| formula | space group | case | theory | remark | result | experimental value |
|---|---|---|---|---|---|---|
| HfCu$_{4}$Ga | F$\bar{4}$3m | - | revTPSS | - | N(E) within ~0.2 eV of E$_{F}$ 0.564 states/eV per atom | - |
| CdSiF$_{6}$ | R$\bar{3}$ | - | DD-r²SCANH+SOC | - | calculated E$_{gap}$ 11.39 eV | - |
| SrNiBr$_{6}$ | R$\bar{3}$m | - | optB86b-vdW | - | cell volume per atom 28.1 Å^3/atom | - |
| BeAu$_{2}$I$_{3}$Br | Cm | - | HSE06 hybrid DFT | - | calculated direct gap E$_{g}$,dir 2.249 eV | - |
| In4Sb3Se | Pmm2 | - | DFT (PBEsol) | without LO-TO splitting | maximum zone-center phonon frequency (no LO-TO splitting) 149 cm-1 | - |
| Cu3ScIn2O6 | C2/m | - | DFT (PBEsol) | doubtful: it relaxed to a cell whose proportions differ from the given one's by over 8% | direction-averaged hole mass m$_{h}$ (harmonic mean) 2.798 m_0; polycrystalline shear modulus in the Voigt-Reuss-Hill approximation 37.11 GPa; isotropic Young's modulus in the Voigt–Reuss–Hill (VRH) scheme 102.1 GPa; highest phonon frequency at q = 0 for the cell used in the calculation 664.7 cm-1; enthalpy of mixing ΔH$_{mix}$ from the R$\bar{3}$m end members CuInO$_{2}$ and CuScO$_{2}$ 22.28 meV per atom; polycrystalline Poisson's ratio ν (Hill average) 0.376 | - |
| HgZnSe$_{2}$ | P$\bar{4}$m2 | pressure: 4.5 GPa | N12-SX | - | calculated direct gap E$_{g}$,dir 1.045 eV | - |
| Rb$_{2}$TlNO$_{4}$ | Imm2 | - | DFT (PBEsol) | - | lowest optical-branch frequency at the BZ center (negative for an imaginary mode) 31.25 cm-1; direction-averaged optical dielectric constant 3.749; zero-frequency electronic refractive index (directional average) 1.936 | - |
| 4H-SnS$_{2}$ | - | - | DFT-LDA | - | cell volume per atom 21.9 Å^3/atom | - |
| α-V2O5 | Pmmn | +1% biaxial strain in the (001) plane | PBE0 | - | calculated E$_{gap}$ 4.03 eV | unstrained V2O5 (orthorhombic, Pmmn): band gap = 2.24 eV (semiconducting state, below transition temperature) |
| Mg2Si | Fm-3m | - | DFT (PBEsol) | doubtful: the gap is so narrow that the bands may be crossed or inverted | calculated direct gap E$_{g}$,dir 1.882 eV | smallest direct gap = 2.27 eV (antifluorite, E0 transition at k = 0, tentative assignment, electroreflectance) |
| LaZrBi | P4/nmm | - | PET-MAD-S 1.6 (machine-learned potential) | - | cell volume per atom 29.2 Å^3/atom | - |